Computed values

compound, space group, functional, isotropic shear modulus μ (Hill approximation) [GPa], E_VRH [GPa], elastic tensor component C11 [GPa], elastic tensor component C12 [GPa], elastic tensor component C13 [GPa], elastic tensor component C33 [GPa]
Cd6HgSe3Te4, R3m, Stillinger-Weber (force field), 22.43, 58.02, 78.73, 31.71, 29.28, 82.67